First-principles data

compound & symmetry & system & theory & remark & result \\
\hline
HfCl4 adsorbed on 4H-SiC(0001), with one OH on each top Si atom & - & coverage 1.02 per nm², intact & RPBE-D3//r2SCAN+rVV10 & not checked against measurements; an idealized termination & binding energy to the surface (negative if bound) -0.41 eV \\
hydroxylated monoclinic HfO2(-111), with 2.3 terminal OH and 2.3 bridging OH per nm² & - & surface O atom (bonded to 2 Hf, and to Hf of the adsorbate; 0.7 Å below the adsorbate-free surface's top heavy atom) beside the adsorbed product of the step O-H* + O-Hf(NEtMe)3* → (O)2Hf(NEtMe)2* + HNEtMe (earlier: Hf(NEtMe)4 binds at O-H and loses NEtMe as HNEtMe), coverage 0.76 per nm² & PBEsol ΔSCF on r2SCAN+rVV10 geometries & its lab check passed, but had no case like this; the product may have lower forms & O 1s BE (vs. E_vac of the adsorbate-free surface, one-point calibration to experiment) 535.23 eV; O 1s CLS relative to the substrate component -0.11 eV \\
wurtzite AlN alloyed with Sc at 27.1% of the cation sites & - & stress-free, one quasi-random Al35Sc13N48 cell & DFT-PBEsol & - & clamped static relative permittivity perpendicular to the c axis 9.68; ε∥(0) for E ∥ c at fixed strain 12.91 \\
clean Ru(0001) surface & - & reaction Ru(C6H6)(chd) → C12H13Ru* + H* (by C-H scission; Ru(C6H6)(chd) = (benzene)(1,3-cyclohexadiene)ruthenium) at a full inhibitor layer of (dimethylamino)trimethylsilane (bound by SiMe3(NMe2) → SiC5H14N* + ½ H2; 1.9 per nm²), 1.57 nm² cell & r2SCAN+rVV10 & not checked against measurements; the inhibitors move aside, over an unknown barrier & transition-state level, with the zero of energy at the separated reactants -0.45 eV; energy barrier with respect to the adsorbed state 0.18 eV; shift of the transition-state energy by the inhibitor, inhibited less uninhibited surface, each at its best site 2.67 eV; ΔEr for forming the adsorbed products from the non-interacting reactants -1.12 eV \\
an O vacancy near the interface of amorphous HfO2 on monolayer WSe2 & - & 4.2 Å into the amorphous HfO2 from interface 2, at a site bonded to 3 Hf & HSE06+D3(BJ) & one site in one model & total spin magnetisation in charge state 0 0.00 μB; closest Hf–Hf distance across the vacancy at charge 0 3.17 angstrom \\
gas-phase reaction Al(CH3CH(CH2)CH3)Cl2 → AlHCl2 + CH3C(CH2)CH3 & - & - & ωB97M(2)//PBE0-D3(BJ) & the same calculation in ωB97M-V missed its lab check & molar reaction enthalpy at 298 K 114.5 kJ mol⁻¹ \\
Hf(NEtMe)4 adsorbed on α-cristobalite SiO2(101) with 2.4 OSiMe3 and 2.4 OH per nm² & - & coverage 0.61 per nm², intact & r2SCAN+rVV10 & one of several forms of this termination & net atoms-in-molecules (Bader) charge on the adsorbate 0.01 e; change in vacuum level on adsorption 0.08 eV \\
orthorhombic Al₆Fe & Cmcm & r2SCAN structure, axes b < a < c & DFT-PBEsol & - & vF (Fermi-surface average) 4.68 ×10⁵ m/s \\
amorphous Al₂O₃ with 7.2 OH/nm² & - & reaction O-H* + MoO2Cl2 → O-MoO2Cl* + HCl at a full inhibitor layer of hexamethyldisilazane (bound by SiMe3(NHSiMe3) + H* → SiC3H9* + SiC3H11N; 2.7 per nm²), 1.11 nm² cell, gas at 10 Pa & transition-state theory on rev-vdW-DF2//r2SCAN+rVV10 & not checked against measurements; from a constrained structure, not a true saddle; one patch of a glass that a learned potential made; the products lie above the transition state; the slab has a lower form; with estimated vibrations & log₁₀ of the net reaction rate per surface site (s⁻¹) at 250 °C, side reactions ignored -2.4; log₁₀ of the net reaction rate per surface site (s⁻¹) at 400 °C, side reactions ignored -1.9; log₁₀ of the net reaction rate per surface site (s⁻¹) at 550 °C, side reactions ignored -1.6 \\
clean Si(001)-2×1 & - & band of the Si-H stretch of SiH bonded to three Si (one mode per cell) at the reacting site after the step SiH3Cl(g) → SiH2Cl* + H* (at the two atoms of one dimer (bare Si and bare Si)), 2.4 nm² cell & rev-vdW-DF2 & the product may have lower forms & average interatomic distance in the bonds that stretch 1.506 angstrom \\
amorphous Ta₂O₅ with 4.7 OH/nm² & - & reaction O-H* + MoCl5 → O-MoCl4* + HCl at a full inhibitor layer of (dimethylamino)trimethylsilane (bound by SiMe3(NMe2) + H* → SiC3H9* + C2H7N; 3.9 per nm²), 1.27 nm² cell, gas at 10 Pa & transition-state theory on HSE06-D3(BJ)//r2SCAN+rVV10 & not checked against measurements; a surface atom is drawn up, over an unknown barrier; from a constrained structure, not a true saddle; one patch of a glass that a learned potential made; the slab has a lower form; with estimated vibrations & log10(k/s⁻¹) from the adsorbed state at 400 °C -19.4 \\
amorphous oxide with a metal composition of In:Ga:Zn = 2:1:1 & - & Ga atom (bonded to 5 O at 1.86 to 2.10 Å), defect-free, quenched sample 2 & r2SCAN with semicore states & such values missed their lab check; a learned potential made the glass & gallium-71 quadrupolar coupling C_Q -16.1 MHz \\
V2AlC & P63/mmc & Ru migration by the vacancy mechanism, on Al's site, paired with a vacancy of Al & RPBE on r2SCAN geometries & not checked against measurements; activation energies built on it missed their lab check & migration energy in the (001) plane 1.02 eV; highest transition-state energy among the impurity hops, referenced to the ground-state impurity–vacancy complex 1.02 eV \\
Mg substituting for one Rh atom at a depth of 0.2 Å in Al/Rh-terminated RhAl(110) & - & Mg relaxes off the site & BEEF-vdW on rescaled rev-vdW-DF2 geometries & the same calculation in rev-vdW-DF2 missed its lab check on pure metals & Mg_Rh defect formation energy with chemical potentials from solid Mg and solid Rh 1.06 eV; impurity segregation energy, E(this site) − E(same site type 4.3 Å deep) -1.68 eV \\
aqueous cleavage of the Si-O bond of Si(OH)2F-OSiH3 (a cluster model of SiO2) by water (helped by NH4⁺) & - & 3 further explicit waters, etchant at 1 mol/L, associative path & ωB97M-V/SMD//B3LYP-D4 & this method missed its lab check & Gibbs free energy of the reactant complex relative to the separated reactants at 25 °C 16.8 kJ mol⁻¹; ΔG of TS1 for Si-O bond formation at 25 °C with respect to the separate reactants 48.9 kJ mol⁻¹; Gibbs free energy of the first intermediate (adduct) relative to the separated reactants at 25 °C 39.4 kJ mol⁻¹; ΔG(IM2) relative to isolated reactants (adduct, T = 25 °C) 57.4 kJ mol⁻¹; Gibbs free energy change for forming the third intermediate (adduct) from the isolated reactants at 25 °C 54.2 kJ mol⁻¹; ΔG‡ of TS4 (Si–O bond scission) measured from the separated reactants at 25 °C 57.6 kJ mol⁻¹ \\
polar orthorhombic (Pca21) Hf0.5Zr0.5O2 with Bi on 12.5% of the cation sites and compensating vacancies on 3.12% of the O sites & - & stress-free, one quasi-random Hf14Zr14Bi4O62 cell & r2SCAN+rVV10 & not checked against measurements & calculated bandgap energy (counting any defect levels) 2.90 eV \\
bare W(110) & - & C atom (in C6H5CoO; bonded to H, 2 C and Co; one of 5 alike) of the adsorbed product of the step CoCp(CO)2 → Co(C5H5)(CO)* + CO*, coverage 0.88 per nm² & r2SCAN+rVV10 & the product may have lower forms & d(C–H) 1.08 angstrom; C-C bond distance 1.42 angstrom; d(C–Co) 2.10 angstrom; vertical offset Δz from the highest non-H atom of the pre-adsorption surface 3.7 angstrom \\
Ti adatom on bcc Mo(211), one per surface cell & - & 146 Å² surface cell & r2SCAN + Boltzmann transport & this method missed its lab check & surface diffuseness 1 − p (0 = fully specular) 0.597; direction-averaged (ρ − ρ_bulk)·d per surface of a thick film 6.85 μΩ cm nm; dρ/d(1/t) per surface in the thick-film limit, J ∥ [11̄1̄] 6.25 μΩ cm nm; dρ/d(1/t) per surface in the thick-film limit, J ∥ [011̄] 7.45 μΩ cm nm; diffuse-scattering cross-section of a single defect 31.2 Å²; increase in ρt over the clean surface, normalized to 1 defect per nm² 3.58 μΩ cm nm \\
amorphous InGaZnO4 & - & O atom (bonded to 3 In and 1 Zn; 3.03 Å from the defect) at an O vacancy (charge +2; the missing O was bonded to 1 In, 1 Ga and 2 Zn; nearest metals Zn at 2.2 Å, Zn at 2.4 Å, In at 2.4 Å, Ga at 3.0 Å and In at 3.6 Å) & HSE06 on r2SCAN geometries & such values missed their lab check; a learned potential made the glass; includes a lasting rearrangement of the glass; the sign means little, as η is near 1 & ¹⁷O C_Q -1.20 MHz \\
Al(N(CH₃)₂)3Br surface species on the (Al,Sc)-terminated Al₃Sc(111) facet & - & - & rev-vdW-DF2 & - & net QTAIM charge on the adsorbate -1.16 e; ΔΦ (after minus before adsorption) at one adsorbate per 2.03 nm² -0.48 eV; top harmonic vibrational frequency of the adsorbed species 3059 1/cm \\
reaction HI* + O* → OH* + I* on Ni/Si-terminated NiSi(010) (axes b < a < c) & - & - & rev-vdW-DF2 & - & I-H bond length in the transition state (breaking bond) 1.81 angstrom; forming H-O bond distance at the TS 1.46 angstrom; magnitude of the imaginary vibrational wavenumber at the saddle point, slab kept rigid 680 1/cm; q_Bader(ads) at the TS -1.42 e; zero-point energy correction to the forward activation energy -0.04 eV \\
tungsten interstitial in amorphous Ta₄N₅ & - & relaxed from the largest voids, mean over sites & RPBE on r2SCAN geometries & not checked against measurements; a learned potential made the glass; the glass settled further at some sites & dissolution energy relative to bulk W 1.47 eV \\
S at the Σ11 (113)[11̄0] symmetric tilt grain boundary in fcc Rh & - & 1.19 solute atoms per nm² & DFT-r2SCAN & this method missed its lab check & energy change on moving the solute from its most stable bulk Rh site to the most stable segregation site (negative if bound) -0.64 eV \\
ZrO₂ (polar orthorhombic Pca2₁) doped with Mg on 3.12% of the cation sublattice and charge-balanced by vacancies on 1.56% of O sites & - & (111) film at -1% biaxial strain, one quasi-random Zr31MgO63 cell, uniform polarization reversal with oxygen crossing the cation planes, through Pbcm & r2SCAN+rVV10 & this method missed its lab check; real films switch at far lower fields & intrinsic Ec from the steepest slope of the path (forward) 13.4 MV/cm; backward-switching intrinsic Ec, from the steepest gradient of the energy–polarization path 13.5 MV/cm \\